TaPd6Bi in P4/mmm, neutral Pd vacancy (next to 8 Pd and 4 Ta), 32-atom cell, from the pure elements by optB88-vdW (remark: doubtful: it includes the strain energy of another functional's geometry) => formation energy 1.5 eV
BiAg4Sb in F-43m, point defect V(Ag)^0, 24-atom cell, from the pure elements by optB88-vdW (remark: doubtful: it includes the strain energy of another functional's geometry) => formation energy 0.5 eV
Cd3Se2Te in I-4m2, point defect Te(Se)^0, 30-atom cell, from the pure elements by HSE => formation energy 0.4 eV
TiNi9Sb2 in P4/mmm, neutral Ti-on-Ni antisite (site 4 of 4), 48-atom cell, from the pure elements by r²SCAN => formation energy 0.3 eV
Mo2SSe2Te in P3m1, point defect V(S)^0, 24-atom cell, from the pure elements by r2SCAN+rVV10 => formation energy 3.8 eV
Zn8Cu3Ca3 in C2/m, point defect V(Cu)^0 (4-fold site), 28-atom cell, from the pure elements by GGA-PBEsol => formation energy 0.6 eV
PtEuSi in P213, point defect V(Pt)^0, 24-atom cell, from the pure elements by GGA-PBEsol => formation energy 2.8 eV
ZnMgO2 in Cmmm, point defect Zn(Mg)^0 (site 2 of 2), 24-atom cell, from the pure elements by r²SCAN => formation energy 2.9 eV
PtAu3 in Pmm2, neutral C interstitial, 32-atom cell, Pt-rich by GGA-PBEsol => formation energy 2.5 eV
Ge5Si9C2 in Pmm2, point defect V(Si)^0 (site 6 of 6), 32-atom cell, from the pure elements by LDA (remark: doubtful: it includes the strain energy of another functional's geometry) => formation energy 3.0 eV
Na3Cs3As2 in R-3m, point defect V(Na)^0, 32-atom cell, from the pure elements by LDA (remark: doubtful: it includes the strain energy of another functional's geometry) => formation energy 1.3 eV
La8Ru3Pt2 in P-1, neutral La-on-Ru antisite (7-fold site), 26-atom cell, from the pure elements by optB88-vdW (remark: doubtful: it includes the strain energy of another functional's geometry) => formation energy 0.9 eV
GaBa in I4/mmm, point defect V(Ga)^0, 64-atom cell, Ba-rich by MACE-MPA-0 (machine-learned potential) => formation energy 0.5 eV
SnCuAg2Se4 in I-4, point defect V(Sn)^0, 32-atom cell, from the pure elements by GAM (remark: doubtful: it includes the strain energy of another functional's geometry) => formation energy 3.0 eV
BaCaGa in P4/nmm, neutral Ca-on-Ba antisite, 24-atom cell, from the pure elements by GGA-PBEsol => formation energy 0.2 eV
1T-palladium diselenide in P-3m1, point defect V(Pd)^0, 27-atom cell, Se-rich by r2SCAN+rVV10 => formation energy 1.6 eV